{"formula": "ordered AlAs0.5Sb0.5", "sg": "P3m1, trigonal", "xc": "PET-OMat-S (machine-learned potential)", "elastic stiffness coefficient c44 [GPa]": 27.18}
{"formula": "Ga4AlB3N4As4", "sg": "P3m1", "xc": "PET-OMat-S (machine-learned potential)", "elastic stiffness coefficient c44 [GPa]": 55.55, "largest normal-mode wavenumber at the simulation cell's Brillouin-zone center [1/cm]": 825.9, "ΔE_mix vs. P3m1 GaAlNAs and P3m1 GaBNAs [meV atom⁻¹]": 39.28}